DFT (LDA) predicts that Bi2Te2Se [R-3m, No. 166] (-1.5% biaxial strain in the (0001) plane) has an energy relative to the unstrained structure of 3.305 meV/atom and a mean in-plane normal stress in the tension-positive convention of -1.150 GPa.